Calculated properties

When an N atom (bonded to 2 C and Hf; accepting an H bond from O; one of 4 alike) of intact adsorbed Hf(NEt2)4 on amorphous Al$_2$O$_3$ surface with OH at an areal density of 7.2 nm⁻² (at a coverage of 0.45/nm²) is calculated with r2SCAN+rVV10 (remark: one small patch, and a learned potential made the glass; the surface is metastable, as it has a lower form; at best metastable, as a reacted form is lower), the N–C bond length is 1.45 angstrom, the N–Hf bond length is 2.15 angstrom, the H-to-acceptor distance in the hydrogen bond received from oxygen is 1.89 angstrom and the Δz above the uppermost heavy atom of the adsorbate-free surface is 1.3 angstrom. When an N atom (bonded to 2 C and Ti, and to Ti of the surface; one of 2 alike) of intact adsorbed Ti(NMe2)4 on bare C54-TiSi2(001) (coverage 0.64 per nm²) is calculated with r2SCAN+rVV10 (remark: the thin slab distorts; the surface is metastable, as it has a lower form; partly dissociated, with a bond stretched by over 18%), the N–C bond length is 1.47 angstrom, the N–Ti bond length is 2.33 angstrom, the nitrogen–titanium bond distance to the surface is 2.08 angstrom and the Δz above the uppermost heavy atom of the adsorbate-free surface is 2.2 angstrom. When an N atom (bonded to 2 C and Hf) of intact adsorbed HfCp(NMe2)3 on bare NiSi(010), in the setting Pnma, whose b is the shortest axis (coverage 0.44 per nm²) is calculated with r2SCAN+rVV10 (remark: the thin slab distorts; the surface is metastable, as it has a lower form), the N–C bond length is 1.45 angstrom, the N–Hf bond length is 2.03 angstrom and the Δz above the uppermost heavy atom of the adsorbate-free surface is 3.0 angstrom. When an N atom (bonded to 2 C and Zr; one of 2 alike) of intact adsorbed Zr(NMe2)4 on Al(111) (clean surface) (at a coverage of 0.91/nm²) is calculated with r2SCAN+rVV10, the N–C bond length is 1.45 angstrom, the N–Zr bond length is 2.05 angstrom and the Δz above the uppermost heavy atom of the adsorbate-free surface is 4.0 angstrom.